First-principles data

1. gas-phase reaction Al(CH2CHCH2)(C2H5)2 → Al(CH2CHCH2)(C2H5) + C2H5: RPBE//PBE0-D3(BJ) (remark: not checked against measurements) reaction enthalpy Δ_rH at T = 298 K 250.3 kJ mol⁻¹
2. gas-phase reaction Si(CH3)2(N(CH3)2)2 + cyclo[OSiH2OSiH2] → Si(CH3)2(N(CH3)2)(OSiH2OSiH2N(CH3)2), second reactant: a molecular model of a siloxane ring of two Si; surface modeled: silica: PBE0-D3(BJ)//ωB97X-D3(BJ) (remark: not checked against measurements) enthalpy change of the reaction at 298 K -162.1 kJ mol⁻¹
3. gas-phase reaction Si(CH3)3(OCH3) + Si(OOH)(OSiH3)3 → Si(CH3)3(OOSi(OSiH3)3) + CH3OH, second reactant: a molecular model of a hydroperoxide; surface modeled: silica: ωB97M-V//ωB97X-D3(BJ) (remark: not checked against measurements) enthalpy change of the reaction at 298 K -11.4 kJ mol⁻¹, molar Gibbs energy change on reaction at 100 °C and a pressure of 1 bar 0.7 kJ mol⁻¹, molar Gibbs energy change on reaction at 200 °C and a pressure of 1 bar 4.3 kJ mol⁻¹, molar Gibbs energy change on reaction at 300 °C and a pressure of 1 bar 7.9 kJ mol⁻¹, molar Gibbs energy change on reaction at 400 °C and a pressure of 1 bar 11.5 kJ mol⁻¹
4. gas-phase reaction NiCp2 → NiCp + Cp: ωB97M(2)//PBE0-D3(BJ) (remark: not checked against measurements) reaction enthalpy Δ_rH at T = 298 K 365.4 kJ mol⁻¹
5. gas-phase reaction Mo(CH2CHCH2)4 → Mo(CH2CHCH2)2(CH2CHCH) + CH3CHCH2: ωB97M-V//PBE0-D3(BJ) (remark: not checked against measurements) reaction enthalpy Δ_rH at T = 298 K 158.7 kJ mol⁻¹
6. exchange reaction SiCl(CH₃)₃(g) + AlH₃(g) → SiHCl(CH₃)₂(g) + AlH₂(CH₃)(g): ωB97M-V//ωB97X-D3(BJ) (remark: not checked against measurements) enthalpy change of the reaction at 298 K 8.8 kJ mol⁻¹, molar Gibbs energy change on reaction at 100 °C and a pressure of 1 bar -4.5 kJ mol⁻¹, molar Gibbs energy change on reaction at 200 °C and a pressure of 1 bar -7.6 kJ mol⁻¹, molar Gibbs energy change on reaction at 300 °C and a pressure of 1 bar -10.7 kJ mol⁻¹, molar Gibbs energy change on reaction at 400 °C and a pressure of 1 bar -13.7 kJ mol⁻¹
7. gas-phase reaction Hf(MeCp)2Me(OMe) + NH3 → Hf(MeCp)2(NH2)(OMe) + CH4: ωB97M-V//PBE0-D3(BJ) (remark: not checked against measurements) reaction enthalpy ΔH_r at T = 298 K -89.4 kJ mol⁻¹, reaction Gibbs free energy at 298 K and 1 bar -86 kJ mol⁻¹, reaction Gibbs free energy at 500 K and 1 bar -84 kJ mol⁻¹, reaction Gibbs free energy at 700 K and 1 bar -82 kJ mol⁻¹
8. GeH₄ + CH₃OH → GeH₃OCH₃ + H₂ (gas-phase protonolysis): ωB97M-V//ωB97X-D3(BJ) enthalpy change of the reaction at 298 K -11.8 kJ mol⁻¹, molar Gibbs energy change on reaction at 100 °C and a pressure of 1 bar -5.3 kJ mol⁻¹, molar Gibbs energy change on reaction at 200 °C and a pressure of 1 bar -3.9 kJ mol⁻¹, molar Gibbs energy change on reaction at 300 °C and a pressure of 1 bar -2.8 kJ mol⁻¹, molar Gibbs energy change on reaction at 400 °C and a pressure of 1 bar -2.0 kJ mol⁻¹
9. gas-phase reaction NbHCl4 → NbCl3 + HCl: PBE0-D3(BJ) (remark: not checked against measurements) reaction enthalpy ΔH_r at T = 298 K 161.3 kJ mol⁻¹, ΔS(298 K, 1 bar) for the reaction 166 J/(mol K)
10. gas-phase reaction PH2(vinyl) → PH3 + C2H2: ωB97M(2)//PBE0-D3(BJ) (remark: not checked against measurements) reaction enthalpy ΔH_r at T = 298 K 146.8 kJ mol⁻¹
11. gas-phase oxidative addition Ru(CH3)Cp(CO) + SiH2Cl2 → Ru(SiH2Cl)(CH3)CpCl(CO): r²SCAN-D4//ωB97X-D3(BJ) (remark: the same calculation in ωB97M-V missed its lab check on transition metals' reaction enthalpies; the bond is only partly broken in the product) enthalpy change of the reaction at 298 K -103.0 kJ mol⁻¹
12. gas-phase reaction Ru(cod)(CO)3 → Ru(CO)3 + cod, cod: 1,5-cyclooctadiene: CCSD(T)//PBE0-D3(BJ) (remark: not checked against measurements) reaction enthalpy Δ_rH at T = 298 K 256.5 kJ mol⁻¹
13. gas-phase reaction cyclo[C(CH(CH3)2)CH2CH2C(CH3)CHCH] → cyclo[C(CH(CH3)2)CHCH2C(CH2)CHCH] + H2: CCSD(T)//PBE0-D3(BJ) (remark: not checked against measurements) reaction enthalpy Δ_rH at T = 298 K 116.8 kJ mol⁻¹
14. the gas-phase reaction SiH3Et → SiH4 + C2H4: r²SCAN-D4//PBE0-D3(BJ) (remark: not checked against measurements) reaction enthalpy ΔH_r at T = 298 K 128.9 kJ mol⁻¹
15. gas-phase reaction TeH(OEt) → TeH2 + MeCHO: r²SCAN-D4//PBE0-D3(BJ) (remark: not checked against measurements) reaction enthalpy ΔH_r at T = 298 K 2.6 kJ mol⁻¹
16. exchange reaction MoO₂Br₂(g) + Al(CH₃)₂Cl(g) → MoO₂BrCl(g) + Al(CH₃)₂Br(g): CCSD(T)//ωB97X-D3(BJ) (remark: not checked against measurements) enthalpy change of the reaction at 298 K 7.9 kJ mol⁻¹